1. a-TiO2 with an OH site density of 4.1 sites/nm², H2 adsorbed on a full inhibitor layer of aniline (bound by aniline + OH* → C6H6N* + H2O; 2.7 per nm²), surface cell area 1.46 nm², p = 10 Pa: transition-state theory on optB88-vdW//r2SCAN+rVV10 (remark: r2SCAN+rVV10 missed its lab check on layers' densities and losses; one patch of a glass that a learned potential made) log10 θeq of the intact molecule at 250 °C, neglecting reactions -7.1
2. bare monoclinic WO3(001), ordered monolayer of the thiol C11H24OS (R-SH → RS* + H*, R = 11-hydroxyundecyl, H* on a surface anion): BEEF-vdW on rev-vdW-DF2 geometries (remark: not checked against measurements; a small difference, which magnifies errors; at one density or more, protons moved, so the layer isn't quite the equation's product) ΔE_rxn per additional molecule for a coverage change from 1.84 to 3.69 nm⁻² (exothermic if negative) -1.4 eV
3. gas-phase dissociative electron attachment e⁻ + CuCp(thf) → CuCp⁻ + THF, thf: tetrahydrofuran: ωB97M-V//ωB97X-D3(BJ) (remark: not checked against measurements; a structure keeps a stray imaginary mode) thermodynamic threshold (T = 0 K) 0.33 eV
4. Al (No. 225), (553) facet, vicinal to (111), no surface reconstruction: DFT-PBEsol (remark: not checked against measurements) surface energy 1.08 J m⁻² [experiment: Al (Fm-3m): mean surface energy = 0.98 J/m² (crystal-vapor)]
5. amorphous Si3N4 with 4.3 NH2 and 4.3 NH per nm², carrying the product of N-H* + Ru(C6H6)(chd) → N-Ru(C6H6)(chd·H)*, reaction Ru(C6H6)(chd·H)* + H2 → Ru(chd·H)(H2)* + C6H6 (with the co-reactant's H-H bond parted), surface cell area 1.16 nm², p = 10 Pa: transition-state theory on HSE06-D3(BJ)//r2SCAN+rVV10 (remark: not checked against measurements; a lower path may exist; its edge-sharing tetrahedra may be unusually reactive; one patch of a glass that a learned potential made; the precursor's own reaction is doubtful; the slab has a lower form) Arrhenius parameter Ea for the rate constant from the adsorbed state at 250 °C 0.51 eV, log10 of the forward rate constant from the adsorbed state (s⁻¹) at 250 °C 6.3, log10 of the back-reaction rate constant in s⁻¹ at 250 °C 5.5, log10 of the probability of reaction per gas-surface collision at 250 °C -6.0
6. adsorption system of H2O on hydroxylated ZrO2(-111) (monoclinic phase), 4.5 bridging OH nm^-2, coverage 0.75 × 10¹⁴ cm⁻², molecular state: RPA+rSE@PBEsol//r2SCAN+rVV10 (remark: not checked against measurements; a bond of the surface opens) electronic adsorption energy ΔE_ads, exothermic negative -1.07 eV
7. gas-phase reaction Sc(acac)3 → Sc(acac)2(CH3) + CH3C(O)CHCO, acac: acetylacetonate: optB88-vdW//ωB97M-V (remark: the same calculation in ωB97M-V missed its lab check on main-group barriers; the saddle lies below the separated products; a bond opens before this saddle, over an unknown barrier) activation enthalpy at 298 K (one step) 283.0 kJ/mol
8. diamond cubic Si, Ru interstitial (Ru_i), charge -1, spin 1/2, about D2d symmetry, nucleus: Si with 4 Si at 2.35 to 2.38 Å and 1 Ru at 2.68 Å, 2.68 Å from the atom with the most spin, mean of 2 alike: DD-PBE0 on HSE06 geometries ∫(ρ↑ − ρ↓) dV over the atom's Voronoi cell -0.001 electrons
9. polar orthorhombic HfO2 (No. 29), Li at the Hf position (Li_Hf): r2SCAN with HSE06 band edges (remark: the host's gap may be too narrow; the carriers probably lie mostly on the host's atoms) (1-/3-) thermodynamic transition level above the valence band edge 1.57 eV, (1-/3-) thermodynamic transition level below the conduction band edge 4.51 eV
10. amorphous Si2N2O with 1.7 NH2, 3.4 OH and 3.4 NH per nm², etch step (*NH)2(*O)SiF + HF(g) + H2O(g) → (*NH)(*O)SiF2 + *NH2 + H2O(g) (HF breaking the Si-N back bond, with H2O as the proton's relay), at the Si that starts bonded to F at 1.59, O at 1.64, N at 1.69 and N at 1.71 Å, whose 1.71 Å bond breaks, 1.18 nm² cell: r2SCAN+rVV10 (remark: not checked against measurements; one patch of a glass that a learned potential made; one site of one small amorphous model; the surface is metastable, as it has a lower form) simultaneous adsorption energy of both reactant molecules (below zero when bound) -1.25 eV
11. zincblende InP (No. 216), Pt at the In position (Pt_In), 1×10²⁰ cm⁻³ of defects in the -1 charge state, neglecting phonon-carrier scattering: r2SCAN + T-matrix and Boltzmann transport (remark: this method missed its lab check on dopants that give free carriers; the defect's scattering is probably a little low; rough, as its electronic state depends on the k-points) κ_lat at 300 K with boundary scattering (L = 20 nm) 3.41 W/(m·K), κ_lat at 300 K with boundary scattering (L = 100 nm) 6.65 W/(m·K), κ_lat at 300 K with boundary scattering (L = 1000 nm) 11.4 W/(m·K)
12. elementary step CCH2OH* + * → CH2C* + OH* on Co(0001): rev-vdW-DF2 (remark: not checked against measurements) reaction energy for separately adsorbed reactants and products -0.79 eV
13. the reaction Rh(CH2CHCH2)3(g) + 9 NH3(g) → Rh(s) + 9 HCN(g) + 33/2 H2(g): ωB97M-V with measured sublimation enthalpies (remark: this method missed its lab check) heat of reaction at 298 K (ΔH) 14.80 eV
14. gaseous Ru(OAc)3, name: tris(acetato)ruthenium: ωB97M-V//ωB97X-D3(BJ) (remark: not checked against measurements; far from the other functionals) ionisation energy (vertical) 8.57 eV
15. the aqueous equilibrium [B(OH)3] + H2O ⇌ [B(OH)4]⁻ + H⁺: r2SCAN-D4/SMD//B3LYP-D4 with no outer waters and a literature proton hydration energy (remark: the same calculation in ωB97M-V/SMD missed its lab check; the method's mean absolute error on like measurements is 4.0 log units) pKa value at 25 °C 14.2
16. gaseous SnMe2I2, name: diiododimethyltin: ωB97X-D3(BJ) central atom–ligand distance d(Sn–C) 2.119 Å, central atom–ligand distance d(Sn–I) 2.643 Å, C–Sn–C angle 117 °, angle subtended at Sn by C and I 108 °, I–Sn–I angle 108 °
17. [InCl3(OH)(H2O)2]⁻ dissolved in water, six-coordinate, distorted octahedral, singlet spin state: B3LYP-D4/C-PCM with no outer waters harmonic frequency of the highest-energy normal mode 3822 1/cm
18. isolated system of one neutral lithium atom and one neutral oxygen atom, lowest-energy state found, zero impact parameter, as a function of c.m. collision energy: scalar-relativistic LDA (remark: not checked against measurements) r_min at 1000 eV 0.1552 Å, r_min at 3000 eV 0.0748 Å
19. t-phase HfO2 (space group P42/nmc) with 12.5 cation% Ce, εxx = εyy = +2% referred to the polar phase's (001) plane, this phase's own lowest-energy orientation, one SQS realization, Hf28Ce4O64: DFT-PBEsol (remark: not checked against measurements; the tetragonal cell is distorted, and is tetragonal only on average) orientationally averaged ε∞ 5.22
20. ion-pair production in the gas phase (e + MoF5(OH) → MoF4(OH)⁺ + F⁻ + e): r2SCAN-D4//ωB97X-D3(BJ) (remark: not checked against measurements; a structure keeps a stray imaginary mode) thermodynamic threshold (T = 0 K) 9.82 eV
21. wurtzite AlN, N-on-Al antisite (N_Al), total magnetic moment 0 μB for q = 0 and 1 μB for q = -1, metastable configuration at q = -1: r2SCAN + one-dimensional multiphonon theory with HSE06 coupling (remark: a lower electronic state was found; the carrier changes its orbital on the way; from an extrapolated curve; such values missed their lab check badly, and real capture can be far faster) direct NMP electron capture cross section, 300 K, charge state 0 1.7e-14 cm²
22. the gas-phase dissociative electron attachment e⁻ + AsPhCl2 → AsPhCl⁻ + Cl: ωB97M-V//ωB97X-D3(BJ) (remark: not checked against measurements) thermodynamic threshold (T = 0 K) 1.56 eV
23. isolated system of one neutral strontium atom and one neutral iodine atom, most stable electronic state found, E = 0 for the dissociated atoms: scalar-relativistic CCSD(T) (remark: not checked against measurements) potential energy of interaction with the atoms 2.6 Å apart -2.298 eV
24. gas-phase reaction WO2HBr → WO2 + HBr: ωB97M-V//PBE0-D3(BJ) (remark: not checked against measurements; the saddle lies below the separated products; spin-contaminated) enthalpy of activation at 298 K (one step) 318.5 kJ/mol, Δ‡G (one step, 298 K, 1 bar) 313 kJ/mol, Δ‡G (one step, 500 K, 1 bar) 310 kJ/mol, Δ‡G (one step, 700 K, 1 bar) 309 kJ/mol